PbPd(BO3)2 [R-3] was studied in DFT (r2SCAN), where its hole effective mass in the ab plane equals 1.9 m0 and its hole effective mass along c equals 2.8 m0.

Ag2BeSiS4 [I-4] was studied in DFT (r2SCAN), where its hole effective mass in the ab plane equals 1.0 m0 and its hole effective mass along c equals 2.2 m0.

BaTiF6 [R-3] was studied in DFT (r2SCAN), where its hole effective mass in the ab plane equals 11 m0 and its hole effective mass along c equals 7.8 m0.

LuBiO3 [R3c] was studied in DFT (r2SCAN), where its hole effective mass in the ab plane equals 3.2 m0 and its hole effective mass along c equals 3.6 m0.

Within DFT (r2SCAN), KNa(OH)2 [I4/mcm] is found to have a hole effective mass in the ab plane of 2.5 m0 and a hole effective mass along c of 34 m0.

LiErSeS [R3m] was studied in DFT (r2SCAN), where its hole effective mass in the ab plane equals 0.96 m0 and its hole effective mass along c equals 1.0 m0.

CaAg2PuCl8 [P2/m] was studied in r2SCAN+rVV10, where its hole effective mass along the b axis equals 1.6 m0 and its mh* (20° from a*) equals 21 m0.

C10H14CuIS2 [C2/m] was studied in r2SCAN+rVV10, where its hole eff. mass (11° from a) equals 15 m0, its hole effective mass along the b axis equals 22 m0 and its hole effective mass at 11° from the normal to the ab plane equals 35 m0.

Within DFT (r2SCAN), DyTmCu2O4 [P-3m1] is found to have a hole effective mass in the ab plane of 2.5 m0 and a hole effective mass along c of 12 m0.

Within r2SCAN+rVV10, K2CdZnAs2 [Ibam] is found to have a mh* (∥ a) of 0.38 m0, a hole effective mass along c of 0.40 m0 and a hole effective mass along the b axis of 30 m0.

Within r2SCAN+U, PbMoP2O8 [C2/c] is found to have a mh* (15° from a*) of 2.6 m0.

Within r2SCAN+U+rVV10, Cs3PbMn2Br9 [P-3m1] is found to have a hole effective mass in the ab plane of 1.0 m0 and a hole effective mass along c of 6.8 m0.

Cs2Gd4Cu4S9 [C2/m] was studied in DFT (r2SCAN), where its hole eff. mass (4° from a) equals 1.3 m0, its hole effective mass along the b axis equals 1.4 m0 and its hole effective mass at 4° from the normal to the ab plane equals 2.9 m0.

Within DFT (r2SCAN), KAuP2 [C2/c] is found to have a mh* (5° from a*) of 0.10 m0, an effective hole mass along a direction tilted 5° from the c axis of 1.5 m0 and a hole effective mass along the b axis of 24 m0.

Within r2SCAN+rVV10, C17H12F4O [P-1] is found to have a hole effective mass at 16° from the normal to the ab plane of 0.89 m0, a hole eff. mass (20° from [1−10]) of 6.7 m0 and a hole eff. mass (25° from [11−1]) of 34 m0.

C15H22AlNO [P-1] was studied in r2SCAN+rVV10, where its hole eff. mass (2° from a) equals 3.3 m0 and its effective mass of holes along c* equals 37 m0.

Ba3NdIrO6 [R-3c] was studied in DFT (r2SCAN), where its hole effective mass in the ab plane equals 4.4 m0 and its hole effective mass along c equals 5.1 m0.

Within DFT (r2SCAN), CuAs2O6 [C2/m] is found to have an effective hole mass along a direction tilted 42° from the c axis of 0.94 m0, a mh* (42° from a*) of 12 m0 and a hole effective mass along the b axis of 21 m0.

Within r2SCAN+rVV10, Na2SrCdAs2 [Pmc21] is found to have a mh* (∥ a) of 0.22 m0, a hole effective mass along c of 1.3 m0 and a hole effective mass along the b axis of 17 m0.

Within r2SCAN+U, KFe(SO4)2 [C2/m] is found to have a hole eff. mass (25° from a) of 4.3 m0, a hole effective mass along the b axis of 4.8 m0 and a hole effective mass at 25° from the normal to the ab plane of 14 m0.

Cs2HfBr4F2 [I4/mmm] was studied in r2SCAN+rVV10, where its hole effective mass in the ab plane equals 0.89 m0.

Within DFT (r2SCAN), Rb3(B12H12)Br [R-3m] is found to have a hole effective mass in the ab plane of 3.2 m0 and a hole effective mass along c of 4.3 m0.

C15H12F2N4O [P-1] was studied in r2SCAN+rVV10, where its hole effective mass at 14° from the normal to the ab plane equals 1.4 m0 and its mh* (3° from b*) equals 32 m0.

Na2SiO2(OH)2·5H2O [P21] was studied in r2SCAN+rVV10, where its hole eff. mass (2° from a) equals 6.8 m0 and its hole effective mass along the b axis equals 18 m0.